DFT results

MoCl5 on Ta-ended bare θ-TaN(0001), coverage 1.12 per nm², reacted: split into MoCl2 (on Ta) and 3 × Cl (on Ta), 3 Mo-Cl bonds opened by r2SCAN+rVV10 (remark: the surface is metastable, as it has a lower form) => shortest bond from adsorbate Mo to surface Ta 2.54 Å, shortest bond from adsorbate Cl to surface Ta 2.45 Å